Simulation summary

* Sc₃AuIn₂Al₃ (P6̄2m): PET-OMAD-S (machine-learned potential) Voigt–Reuss–Hill shear modulus 46.99 GPa, Hill Young's modulus EH 119.2 GPa, c11 135.2 GPa, c12 52.12 GPa, c13 65.38 GPa, c33 135.1 GPa
* Cs2SrCdCl6 (Fm-3m): TASK electron band mass 0.61 m₀
* Rb2TaF4 (I4/mmm), on the lattice of Rb2VF4: PET-OMat-S (machine-learned potential) highest zone-center phonon frequency of the computed cell 504.9 cm^-1
* Ta3NbCo4Ge4 (P-43m): PBEsol Voigt–Reuss–Hill shear modulus 109.5 GPa, Hill Young's modulus EH 279.0 GPa, highest zone-center phonon frequency of the computed cell 318.2 cm^-1, energy of mixing ΔE_mix (reference states: NbCoGe and TaCoGe, both in space group F4̄3m) -0.309 meV/atom, isotropic Poisson ratio (VRH) 0.274, isotropic aggregate VP 5.721 km s⁻¹
* HfGa₅ (Cmmm): LDA calculated band gap 0.0 eV
* In₃Ga₂P₄Sb (Cm): N12 electron band mass 0.07 m₀
* CaNiO₂ (Cmcm): PBEsol formation energy -1.9 eV/atom
* Ca₃PN₃ (P4/mmm): r²SCAN atomic volume 15 Å3/atom
* ordered PbSe₀.₈Te₀.₂ (R3̄m), (0001)-plane biaxial strain: +2%, cell clamped out of plane: SevenNet-0 (machine-learned potential) lowest ω_opt(Γ) (< 0 if imaginary) 13.66 cm^-1
* Tl₂PdCl₃Br (Amm2), [001] axis strained uniaxially by -0.8%: r²SCAN atomic volume 32 Å3/atom
* CsLiCdSe₂ (I4̄m2): SOGGA highest zone-center phonon frequency of the computed cell 340.1 cm^-1
* Sn₇C (P4̄3m): r²SCAN (remark: without LO-TO splitting) highest phonon wavenumber at q = 0 (without LO–TO splitting) 427 cm^-1